Compound & System & Theory & Remark & Result \\
\hline
amorphous In-Zn oxide (In:Zn = 1:2) & 48 Zn atoms, defect-free, quenched sample 4 & r²SCAN & such values missed their lab check; a learned potential made the glass & mean absolute C_Q(⁶⁷Zn) (all sites) 20.4 MHz; mean absolute value of C_Q (e²qQ/h) for ⁶⁷Zn in the 38 ZnO4 polyhedra 19.2 MHz; mean absolute value of C_Q (e²qQ/h) for ⁶⁷Zn in the 8 ZnO5 polyhedra 18.9 MHz \\
amorphous 1:4:1 indium-gallium-zinc oxide & 12 Zn atoms, pristine, quenched model 3 & r²SCAN & such values missed their lab check; a learned potential made the glass & mean absolute C_Q(⁶⁷Zn) (all sites) 23.0 MHz; mean absolute value of C_Q (e²qQ/h) for ⁶⁷Zn in the 9 ZnO4 polyhedra 23.8 MHz; mean absolute value of C_Q (e²qQ/h) for ⁶⁷Zn in the 3 ZnO5 polyhedra 20.5 MHz \\